Simulation summary

| Crystal | Theory | Remark | Result |
|---|---|---|---|
| interstitial F in amorphous InGaZnO4 (cooled at 270 K/ps) | HISS | a learned potential made the glass; not checked against measurements; a lower hop is often missed; one hop doesn't show how mobile it is | std. dev. over sites of the minimum single-hop F migration energy, charge state -1 0.58 eV |
| H_i defect in amorphous In-Nb oxide, cation ratio In:Nb = 5:1 | HISS | a learned potential made the glass; not checked against measurements; in r2SCAN it would probably ionise first at some sites | lowest single-hop barrier, standard deviation over sites (q = -1, H moves among the metals) 0.43 eV |